Task: estimate the GGA-PBE result for an isolated sheet of tin diselenide.
Answer: electron affinity (EA) 5.2 eV

Task: estimate the DFT-LDA result for an isolated sheet of BiSb₃Se₃Te₃ (remark: doubtful).
Answer: electron affinity (EA) 5.0 eV

Task: estimate the GGA-PBEsol result for a sheet of ZrAsBr (+1.2% uniaxial strain in its plane, at right angles to a shortest lattice vector) (remark: doubtful).
Answer: electron affinity (EA) 3.6 eV

Task: estimate the optB88-vdW result for a sheet of CuGaBr4.
Answer: electron affinity (EA) 5.2 eV

Task: estimate the r²SCAN result for an isolated sheet of AsNbSe₄ (remark: doubtful).
Answer: electron affinity (EA) 5.3 eV

Q: What does DFT-LDA give for an isolated sheet of W₂Te₃S (remark: doubtful)?
A: The electron affinity (EA) is 4.0 eV.

Task: estimate the r2SCAN+SOC result for an isolated sheet of thorium tritelluride.
Answer: electron affinity (EA) 4.7 eV

Q: What does r²SCAN give for an isolated sheet of Bi₂Se₂Te (remark: doubtful)?
A: The electron affinity (EA) is 5.0 eV.

Task: estimate the LAK result for a sheet of PbO.
Answer: electron affinity (EA) 1.8 eV

Q: What does GGA-PBEsol give for an isolated sheet of WMoTe₄?
A: The electron affinity (EA) is 3.7 eV.

Q: What does optB88-vdW give for an isolated sheet of lead selenide (under an in-plane biaxial strain of -1.2%)?
A: The electron affinity (EA) is 3.2 eV.

Task: estimate the WC result for an isolated sheet of BiSbTe₃.
Answer: electron affinity (EA) 4.5 eV

Task: estimate the GGA-PBEsol result for an isolated sheet of Hf₄Se₄TeS₃ (remark: doubtful).
Answer: electron affinity (EA) 5.1 eV

Q: What does HSE give for an isolated sheet of HfZr₂Se₆?
A: The electron affinity (EA) is 4.9 eV.

Q: What does HSE give for an isolated sheet of Hf₂Zr₂S₃Se₅?
A: The electron affinity (EA) is 5.0 eV.

Task: estimate the GGA-PBEsol result for a sheet of MoWS2Te2 (remark: doubtful).
Answer: electron affinity (EA) 4.7 eV

Q: What does GGA-PBE give for a sheet of Zr2Se3S?
A: The electron affinity (EA) is 5.2 eV.

Q: What does r²SCAN give for an isolated sheet of Hf₄P₂Se₃OCl₂ (remark: doubtful)?
A: The electron affinity (EA) is 4.8 eV.

Q: What does r2SCAN+rVV10 give for a sheet of MoW3S2Se6 (+1% biaxial strain in its plane) (remark: doubtful)?
A: The electron affinity (EA) is 4.2 eV.

Q: What does GGA-PBEsol give for an isolated sheet of SnSSe (under an in-plane biaxial strain of +1%) (remark: doubtful)?
A: The electron affinity (EA) is 5.4 eV.

Task: estimate the PBE0@PBE result for an isolated sheet of tungsten ditelluride (under an in-plane biaxial strain of -0.8%).
Answer: electron affinity (EA) 2.9 eV

Q: What does HSE06@PBE give for an isolated sheet of MgSn₂O₃ (uniaxial ε = +1% along the shortest lattice translation)?
A: The electron affinity (EA) is 2.4 eV.

Task: estimate the GGA-PBE result for an isolated sheet of SnBiSbTe₄.
Answer: electron affinity (EA) 4.4 eV

Task: estimate the RPBE+D3+SOC result for an isolated sheet of BeSiCS (remark: doubtful).
Answer: electron affinity (EA) 4.4 eV